Simulation summary

Q: What does r2SCAN+rVV10 give for a freestanding ZrO2 membrane with (-101) faces and 8 cation layers, derived from the monoclinic P21/c polymorph (biaxially strained by +1.5%, no adsorbates) (remark: this method missed its lab check)?
A: The change from the bulk in the spacing between cation layers 1 and 2 (counted from the surface, mean of both faces) is -12.6 %, the change from the bulk in the spacing between cation layers 2 and 3 (counted from the surface, mean of both faces) is -5.9 %, the change from the bulk in the spacing between cation layers 3 and 4 (counted from the surface, mean of both faces) is 1.4 % and the change from the bulk in the spacing between cation layers 4 and 5 (counted from the surface, mean of both faces) is -4.3 %.

Task: estimate the r2SCAN+rVV10 result for polar orthorhombic (space group No. 29) Hf0.5Zr0.5O2 co-substituted with Y (12.5% of cation sites) and Ce (6.25% of cation sites) plus compensating O-site vacancies (3.12% of O sites) (stress-free, one Hf13Zr13Y4Ce2O62 SQS, homogeneous ferroelectric reversal, oxygen shifting across the cation planes via the Pbcm phase) (remark: the polar phase is strongly distorted; a more distorted form of the stress-free polar phase is lower).
Answer: volume per cation site (at the transition state) 34.21 Å³ and computed band gap (at the transition state) 2.18 eV

Task: estimate the HSE06-D3(BJ)//r2SCAN+rVV10 result for the reaction SnH* + 3 F* → Sn vacancy + SnHF3(g) at a top Sn atom (originally bonded to 6 F) on (001) surface of SnF4 (1.65 nm² surface cell) (remark: not checked against measurements; a state may be metastable).
Answer: desorption energy of the etch product 4.04 eV

Q: What does rev-vdW-DF2//r2SCAN+rVV10 give for the reaction C3H9OSi* + H* → C3H10OSi at a full inhibitor layer of (dimethylamino)trimethylsilane (bound by SiMe3(NMe2) + H* → SiC3H9* + C2H7N; 3.4 per nm²) on a-InGaZnO4 with an OH site density of 6.9 sites/nm² (1.16 nm² supercell) (remark: r2SCAN+rVV10 missed its lab check on layers' densities and losses; one patch of a glass that a learned potential made; the slab has a lower form)?
A: The reaction energy (to the adsorbed products) is 1.13 eV, the reaction energy (to the separated products) is 2.42 eV and the desorption energy of the gaseous product is 1.30 eV.